Bi1 Cu1 Ge1 Y2 in P63/mmc by OFR2 → average DOS within approximately ±0.4 eV of the Fermi level 0.248 states/eV per atom